Simulation summary

With DFT (PBEsol), we obtain for EuCd₂Sb₂(0001) surface (P3̄m1) (22.3 Å thick film) a surface energy of 0.43 J/m². Calculations on Pd₅Au(100) surface (C2/m) (11.3 Å thick film) with MACE-MPA-0 (machine-learned potential) yield a surface energy of 1.26 J/m². With DFT (r2SCAN), we obtain for PtAu₃In₂(100) surface (C2/m) (6.3 Å thick film) a surface energy of 0.92 J/m². With SevenNet-l3i5 (machine-learned potential), we obtain for InTeS₂(112̄0) surface (R3̄m) (3.8 Å thick film) a surface energy of 0.11 J/m². With DFT (PBEsol), we obtain for Co₂Pt₂Ni₃(101) surface (I4/mmm) (7.8 Å thick film) a surface energy of 2.44 J/m². With DFT (r2SCAN), we obtain for CuAlF₆(112̄0) surface (R3̄) (4.8 Å thick film) a surface energy of 0.88 J/m². Calculations on the (110) surface of Zr2TiNb2N5 (I4mm) (4.4 Å film) with DFT (PBEsol) yield a surface energy of 1.45 J/m². Calculations on C49 HfGe₂(110) surface (14.7 Å thick film) with MACE-MPA-0 (machine-learned potential) yield a surface energy of 1.57 J/m². Calculations on the (010) surface of MgTl2Cl4 (C2/m) (9.5 Å film) with vdW-DF-C09 (remark: doubtful: it includes the strain energy of another functional's geometry) yield a surface energy of 0.43 J/m². Calculations on the (110) surface of TiMnFeCo (F-43m) (6.1 Å film) with DFT (PBEsol) (remark: doubtful) yield a surface energy of 2.60 J/m². Calculations on V₂CrMn(110) surface (Fm3̄m) (8.1 Å thick film) with vdW-DF2 (remark: doubtful: it includes the strain energy of another functional's geometry) yield a surface energy of 2.55 J/m². Calculations on the (110) surface of MgTiCuIn (P4mm) (10.7 Å film) with hybrid DFT (HSE06) (remark: doubtful: it includes the strain energy of another functional's geometry) yield a surface energy of 1.20 J/m².